{"compound": "Fr2RbSb", "space_group": "No. 194", "system": "(0001) surface plane, d_slab = 18.0 Å", "method": "mBEEF", "remark": "doubtful: it includes the strain energy of another functional's geometry", "surface energy σ [J m⁻²]": 0.11}
{"compound": "RhAg2Zn5", "space_group": "No. 139", "method": "N12", "electronic DOS in a window of about ±0.2 eV centered on the Fermi energy [states/eV per atom]": 0.300}
{"compound": "Cu2MoSe4", "space_group": "No. 121", "system": "atomically thin sheet, N = 3 layers", "method": "rVV10", "EA [eV]": 4.48}
{"compound": "HfPdTe4", "space_group": "No. 164", "system": "Cl atom occupying a Te lattice site (next to 3 Pd), substituted fraction x = 1/16", "method": "HSE06", "remark": "doubtful: it includes the strain energy of another functional's geometry", "substitution energy [eV]": -0.12}
{"compound": "Nb3WPt2Al6", "space_group": "No. 160", "method": "MACE-MPA-0 (machine-learned potential)", "bulk modulus B [GPa]": 174}
{"compound": "V3Al2C", "space_group": "P4132", "system": "Pb substituting for Al, 1 in 8", "method": "revTPSS", "remark": "doubtful: it includes the strain energy of another functional's geometry", "substitution energy [eV]": 2.43}
{"compound": "CsCl-type iron monosilicide", "system": "(110) surface plane, d_slab = 9.7 Å", "method": "rMS-RPBEl", "workfunction [eV]": 4.83}
{"compound": "Sr4RuGaO8", "space_group": "No. 65", "system": "Na atom occupying a Sr lattice site (site 2 of 2), 25% Na substitution", "method": "r²SCAN", "remark": "not the ground state", "net spin magnetization integrated over the cell [μB]": 2, "largest single-site spin moment (m_max) [μB]": 1.252}